Crystal; Space group; Theory; Result
CuAu-ordered Ga₀.₅Al₀.₅As; -; SevenNet-l3i5 (machine-learned potential); bulk modulus B0 63 GPa
In3GaSe2S2; P3m1; PBEsol0; "theoretical largest gap near EF 1.990 eV; theoretical highest occupied to lowest unoccupied eigenvalue gap 1.990 eV"